Simulation summary

amorphous SiO2 surface with 4.1 fluorine atoms per square nanometer, etch step (*O)3SiF + HCl(g) → (*O)2SiClF + *OH (HCl breaking the Si-O back bond), cleavage of the 1.64 Å bond of the Si initially coordinated by F at 1.56 Å and O at 1.61, 1.62 and 1.64 Å, cell area 1.45 nm² by r²SCAN+rVV10 (remark: one edge is a state of the slab's back; one patch of a glass that a learned potential made; one site of one small amorphous model; the surface is metastable, as it has a lower form) => calculated energy gap Eg of the thin slab with its surface states prior to the reaction 6.49 eV, calculated thin-slab energy gap at the reaction saddle point, taking surface states into account 5.37 eV, calculated electronic gap of the thin slab model with surface-bound products, counting surface states 6.52 eV
β-Si3N4(0001) terminated with 6.0 NH2 and 6.0 NH groups per nm², reaction N-H* + N-InMe2* → (N)2InMe* + CH4 (later ligand exchange; following N-H* + InMe3 → N-InMe2* + CH4; the grafted In is bonded to one N and two NH2 of the surface), 1.50 nm² supercell by r²SCAN+rVV10 => calculated initial band gap Eg of the thin slab with its surface states 3.73 eV, calculated E_LUMO − E_HOMO of the thin slab in the TS configuration (surface states counted) 3.61 eV, calculated E_gap (thin slab, incl. surface states, after reaction, any gas product removed) 3.53 eV
F-terminated Si(110) (one F per surface Si atom), etch step F2(g) → F (on the site's own Si and its neighbour Si) + F (on the site's own Si), with the surface's Si-Si parted (the first reaction of F2 near the Si-Si back bond of (*Si)(*SiF)SiF2; once the site has reacted with 1 F2), 1.25 nm² surface cell by HSE06-D3(BJ)//r²SCAN+rVV10 (remark: its k-points omit Γ, so the gap may be too wide) => calculated energy gap Eg of the thin slab with its surface states prior to the reaction 2.45 eV, E_HOMO − E_vac of the slab before reaction -7.44 eV, lowest unoccupied level of the slab relative to the vacuum level before reaction -4.99 eV, calculated thin-slab energy gap at the reaction saddle point, taking surface states into account 1.60 eV, calculated electronic gap of the thin slab model with surface-bound products, counting surface states 2.44 eV